Calculated properties

| Crystal | Symmetry | Functional | V/N [A^3/atom] |
|---|---|---|---|
| zirconium copper carbide Zr<sub>2</sub>CuC | P6<sub>3</sub>/mmc | r2SCAN | 16 |